DFT results

compound	system	method	result
HfO2, tetragonal, S.G. P42/nmc, cation sites 3.12% Lu and 3.12% Ta	fully relaxed, single Hf30LuTaO64 SQS	r²SCAN+rVV10	average QTAIM atomic charge of Lu 2.23 e; average QTAIM atomic charge of Hf 2.74 e; average QTAIM atomic charge of Ta 3.02 e; average QTAIM atomic charge of O -1.37 e
Lu/Nb co-substituted Hf0.5Zr0.5O2 (monoclinic, P21/c) with cation fractions of 12.5% and 12.5%, respectively	fully relaxed, single Hf12Zr12Lu4Nb4O64 SQS	r²SCAN+rVV10	average QTAIM atomic charge of Lu 2.21 e; average QTAIM atomic charge of Hf 2.72 e; average QTAIM atomic charge of Zr 2.68 e; average QTAIM atomic charge of Nb 2.88 e; average QTAIM atomic charge of O -1.33 e